First-principles data

| Formula | Space group | System | Method | Result |
|---|---|---|---|---|
| LiNbO3-type ZnSnO₃ | R3c | point defect Re_Zn, 1-in-8 replacement | r²SCAN+rVV10 | substitutional energy 4.13 eV |
| Ni₃AgSn₃ | Cm | - | HSE06 | computed bandgap energy 0.00 eV |